{"compound": "ZnMg11Ca", "space_group": "C2/m, monoclinic", "method": "r2SCAN", "ε2 at 3 eV excluding the intraband (Drude) term": 4.0, "ε2 at 5 eV excluding the intraband (Drude) term": 1.1}
{"compound": "Ga6Zn2Ca", "space_group": "P4/mmm, tetragonal", "method": "r2SCAN", "ε2 at 0.5 eV excluding the intraband (Drude) term": 119, "ε2 at 0.75 eV excluding the intraband (Drude) term": 70, "ε2 at 1 eV excluding the intraband (Drude) term": 65, "ε2 at 1.25 eV excluding the intraband (Drude) term": 67, "ε2 at 1.5 eV excluding the intraband (Drude) term": 50, "ε2 at 2 eV excluding the intraband (Drude) term": 33}
{"compound": "Sn2InCu2", "space_group": "C2/c, monoclinic", "method": "r2SCAN", "ε2 at 0.5 eV excluding the intraband (Drude) term": 124, "ε2 at 0.75 eV excluding the intraband (Drude) term": 101, "ε2 at 1 eV excluding the intraband (Drude) term": 72, "ε2 at 1.25 eV excluding the intraband (Drude) term": 62, "ε2 at 1.5 eV excluding the intraband (Drude) term": 52, "ε2 at 2 eV excluding the intraband (Drude) term": 26}
{"compound": "Y5Sb4Te", "space_group": "I4/m, tetragonal", "method": "r²SCAN+rVV10", "ε2 at 3 eV excluding the intraband (Drude) term": 10, "ε2 at 5 eV excluding the intraband (Drude) term": 11}
{"compound": "PdSbTe", "space_group": "P2_1/c, monoclinic", "method": "r²SCAN+rVV10", "ε2 at 3 eV excluding the intraband (Drude) term": 15, "ε2 at 5 eV excluding the intraband (Drude) term": 5.8}
{"compound": "Al3FeTa2", "space_group": "P6_3/mmc, hexagonal", "method": "r2SCAN", "ε2 at 3 eV excluding the intraband (Drude) term": 17, "ε2 at 5 eV excluding the intraband (Drude) term": 8.3}
{"compound": "Ag2Sn3Se6", "space_group": "C2/m", "method": "r2SCAN", "ε2 at 0.5 eV excluding the intraband (Drude) term": 21, "ε2 at 0.75 eV excluding the intraband (Drude) term": 7.2, "ε2 at 1 eV excluding the intraband (Drude) term": 3.6, "ε2 at 1.25 eV excluding the intraband (Drude) term": 3.3, "ε2 at 1.5 eV excluding the intraband (Drude) term": 4.1, "ε2 at 2 eV excluding the intraband (Drude) term": 12}
{"compound": "AlGa2Zn", "space_group": "P4/mmm, tetragonal", "method": "r2SCAN", "ε2 at 3 eV excluding the intraband (Drude) term": 5.7, "ε2 at 5 eV excluding the intraband (Drude) term": 1.0}
{"compound": "Mg5Au6In", "space_group": "Immm", "method": "r2SCAN", "ε2 at 0.5 eV excluding the intraband (Drude) term": 110, "ε2 at 0.75 eV excluding the intraband (Drude) term": 47, "ε2 at 1 eV excluding the intraband (Drude) term": 32, "ε2 at 1.25 eV excluding the intraband (Drude) term": 32, "ε2 at 1.5 eV excluding the intraband (Drude) term": 39, "ε2 at 2 eV excluding the intraband (Drude) term": 15}
{"compound": "Ga3ScLa", "space_group": "Cmcm, orthorhombic", "method": "r2SCAN", "ε2 at 3 eV excluding the intraband (Drude) term": 14, "ε2 at 5 eV excluding the intraband (Drude) term": 11}
{"compound": "Y5SeS4", "space_group": "C2/m, monoclinic", "method": "r2SCAN", "ε2 at 0.5 eV excluding the intraband (Drude) term": 64, "ε2 at 0.75 eV excluding the intraband (Drude) term": 20, "ε2 at 1 eV excluding the intraband (Drude) term": 8.5, "ε2 at 1.25 eV excluding the intraband (Drude) term": 4.9, "ε2 at 1.5 eV excluding the intraband (Drude) term": 3.1, "ε2 at 2 eV excluding the intraband (Drude) term": 1.9}
{"compound": "RuRh2Pd", "space_group": "R-3m", "method": "r2SCAN", "ε2 at 0.5 eV excluding the intraband (Drude) term": 174, "ε2 at 0.75 eV excluding the intraband (Drude) term": 134, "ε2 at 1 eV excluding the intraband (Drude) term": 112, "ε2 at 1.25 eV excluding the intraband (Drude) term": 70, "ε2 at 1.5 eV excluding the intraband (Drude) term": 48, "ε2 at 2 eV excluding the intraband (Drude) term": 29}
{"compound": "Ga2RuMg", "space_group": "Cmcm, orthorhombic", "method": "r2SCAN", "ε2 at 0.5 eV excluding the intraband (Drude) term": 56, "ε2 at 0.75 eV excluding the intraband (Drude) term": 46, "ε2 at 1 eV excluding the intraband (Drude) term": 33, "ε2 at 1.25 eV excluding the intraband (Drude) term": 24, "ε2 at 1.5 eV excluding the intraband (Drude) term": 22, "ε2 at 2 eV excluding the intraband (Drude) term": 16}
{"compound": "Al4Pt3La2Ge", "space_group": "P-4m2, tetragonal", "method": "r2SCAN", "ε2 at 0.5 eV excluding the intraband (Drude) term": 77, "ε2 at 0.75 eV excluding the intraband (Drude) term": 53, "ε2 at 1 eV excluding the intraband (Drude) term": 37, "ε2 at 1.25 eV excluding the intraband (Drude) term": 26, "ε2 at 1.5 eV excluding the intraband (Drude) term": 19, "ε2 at 2 eV excluding the intraband (Drude) term": 17}
{"compound": "Zn4MoZr5", "space_group": "P4/mmm, tetragonal", "method": "r2SCAN", "ε2 at 0.5 eV excluding the intraband (Drude) term": 63, "ε2 at 0.75 eV excluding the intraband (Drude) term": 42, "ε2 at 1 eV excluding the intraband (Drude) term": 35, "ε2 at 1.25 eV excluding the intraband (Drude) term": 28, "ε2 at 1.5 eV excluding the intraband (Drude) term": 24, "ε2 at 2 eV excluding the intraband (Drude) term": 21}
{"compound": "Al4CoY", "space_group": "Pmma, orthorhombic", "method": "r2SCAN", "ε2 at 0.5 eV excluding the intraband (Drude) term": 23, "ε2 at 0.75 eV excluding the intraband (Drude) term": 20, "ε2 at 1 eV excluding the intraband (Drude) term": 28, "ε2 at 1.25 eV excluding the intraband (Drude) term": 39, "ε2 at 1.5 eV excluding the intraband (Drude) term": 44, "ε2 at 2 eV excluding the intraband (Drude) term": 25}
{"compound": "FeAcPH", "space_group": "P4/nmm, tetragonal", "method": "r2SCAN", "ε2 at 0.5 eV excluding the intraband (Drude) term": 18, "ε2 at 0.75 eV excluding the intraband (Drude) term": 13, "ε2 at 1 eV excluding the intraband (Drude) term": 8.8, "ε2 at 1.25 eV excluding the intraband (Drude) term": 9.4, "ε2 at 1.5 eV excluding the intraband (Drude) term": 12, "ε2 at 2 eV excluding the intraband (Drude) term": 12}
{"compound": "Sn2ZnMg3", "space_group": "Ibam, orthorhombic", "method": "r2SCAN", "ε2 at 3 eV excluding the intraband (Drude) term": 21, "ε2 at 5 eV excluding the intraband (Drude) term": 3.5}
{"compound": "ZrAgZn", "space_group": "P63/mmc", "method": "r2SCAN", "ε2 at 3 eV excluding the intraband (Drude) term": 8.5, "ε2 at 5 eV excluding the intraband (Drude) term": 7.2}
{"compound": "Cd2Ag4Ac", "space_group": "I4/mmm, tetragonal", "method": "r2SCAN", "ε2 at 0.5 eV excluding the intraband (Drude) term": 70, "ε2 at 0.75 eV excluding the intraband (Drude) term": 44, "ε2 at 1 eV excluding the intraband (Drude) term": 35, "ε2 at 1.25 eV excluding the intraband (Drude) term": 29, "ε2 at 1.5 eV excluding the intraband (Drude) term": 28, "ε2 at 2 eV excluding the intraband (Drude) term": 14}
{"compound": "Au6HfMg", "space_group": "C2/m, monoclinic", "method": "r2SCAN", "ε2 at 3 eV excluding the intraband (Drude) term": 13, "ε2 at 5 eV excluding the intraband (Drude) term": 7.3}
{"compound": "Cu2Li2KAs2", "space_group": "R-3m, rhombohedral", "method": "r2SCAN", "ε2 at 0.5 eV excluding the intraband (Drude) term": 3.3, "ε2 at 0.75 eV excluding the intraband (Drude) term": 15, "ε2 at 1 eV excluding the intraband (Drude) term": 8.5, "ε2 at 1.25 eV excluding the intraband (Drude) term": 1.7, "ε2 at 1.5 eV excluding the intraband (Drude) term": 0.71, "ε2 at 2 eV excluding the intraband (Drude) term": 3.9}
{"compound": "Ir3Ni", "space_group": "Imm2, orthorhombic", "method": "r2SCAN", "ε2 at 3 eV excluding the intraband (Drude) term": 23, "ε2 at 5 eV excluding the intraband (Drude) term": 7.8}
{"compound": "PtNiBa2N", "space_group": "P4/mmm, tetragonal", "method": "r2SCAN", "ε2 at 3 eV excluding the intraband (Drude) term": 12, "ε2 at 5 eV excluding the intraband (Drude) term": 4.6}
{"compound": "Ga3SrBa3", "space_group": "P6_3/mmc, hexagonal", "method": "r2SCAN", "ε2 at 0.5 eV excluding the intraband (Drude) term": 23, "ε2 at 0.75 eV excluding the intraband (Drude) term": 20, "ε2 at 1 eV excluding the intraband (Drude) term": 19, "ε2 at 1.25 eV excluding the intraband (Drude) term": 19, "ε2 at 1.5 eV excluding the intraband (Drude) term": 19, "ε2 at 2 eV excluding the intraband (Drude) term": 18}
{"compound": "Au2AgIn", "space_group": "I-4m2", "method": "r2SCAN", "ε2 at 0.5 eV excluding the intraband (Drude) term": 57, "ε2 at 0.75 eV excluding the intraband (Drude) term": 46, "ε2 at 1 eV excluding the intraband (Drude) term": 58, "ε2 at 1.25 eV excluding the intraband (Drude) term": 25, "ε2 at 1.5 eV excluding the intraband (Drude) term": 17, "ε2 at 2 eV excluding the intraband (Drude) term": 13}
{"compound": "SnY2P", "space_group": "R-3m, rhombohedral", "method": "r²SCAN+rVV10", "ε2 at 0.5 eV excluding the intraband (Drude) term": 9.6, "ε2 at 0.75 eV excluding the intraband (Drude) term": 25, "ε2 at 1 eV excluding the intraband (Drude) term": 28, "ε2 at 1.25 eV excluding the intraband (Drude) term": 28, "ε2 at 1.5 eV excluding the intraband (Drude) term": 15, "ε2 at 2 eV excluding the intraband (Drude) term": 11}
{"compound": "Al8Au4CaSi", "space_group": "P4mm, tetragonal", "method": "r2SCAN", "ε2 at 0.5 eV excluding the intraband (Drude) term": 96, "ε2 at 0.75 eV excluding the intraband (Drude) term": 62, "ε2 at 1 eV excluding the intraband (Drude) term": 31, "ε2 at 1.25 eV excluding the intraband (Drude) term": 16, "ε2 at 1.5 eV excluding the intraband (Drude) term": 11, "ε2 at 2 eV excluding the intraband (Drude) term": 5.7}
{"compound": "PdLaCaSi2", "space_group": "C2/m, monoclinic", "method": "r2SCAN", "ε2 at 3 eV excluding the intraband (Drude) term": 9.5, "ε2 at 5 eV excluding the intraband (Drude) term": 7.4}
{"compound": "AuAs2", "space_group": "Pnnm, orthorhombic", "method": "r2SCAN", "ε2 at 0.5 eV excluding the intraband (Drude) term": 17, "ε2 at 0.75 eV excluding the intraband (Drude) term": 23, "ε2 at 1 eV excluding the intraband (Drude) term": 25, "ε2 at 1.25 eV excluding the intraband (Drude) term": 25, "ε2 at 1.5 eV excluding the intraband (Drude) term": 26, "ε2 at 2 eV excluding the intraband (Drude) term": 23}
{"compound": "TiZrHf6", "space_group": "Amm2, orthorhombic", "method": "r2SCAN", "ε2 at 3 eV excluding the intraband (Drude) term": 18, "ε2 at 5 eV excluding the intraband (Drude) term": 7.3}
{"compound": "Zn6Ca12Sr", "space_group": "Im-3, cubic", "method": "r2SCAN", "ε2 at 0.5 eV excluding the intraband (Drude) term": 106, "ε2 at 0.75 eV excluding the intraband (Drude) term": 51, "ε2 at 1 eV excluding the intraband (Drude) term": 30, "ε2 at 1.25 eV excluding the intraband (Drude) term": 17, "ε2 at 1.5 eV excluding the intraband (Drude) term": 11, "ε2 at 2 eV excluding the intraband (Drude) term": 5.8}